DFT results

Ni$_3$In$_2$ in P-3m1, No. 164, same cell size and shape as Ag$_3$In$_2$ | MS0 | density of states within about 0.2 eV of the Fermi level: 1.167 states/eV per atom | spin polarisation near the Fermi level: -50.84 % | largest spin moment on one atom: 1.144 μB